First-principles data

| formula | symmetry | functional | calculated smallest direct gap [eV] |
|---|---|---|---|
| Zn3Cd2MgO6 | P3m1 | HSE06 | 1.437 |
| InBN2 | Pmmn | PBE | 0.504 |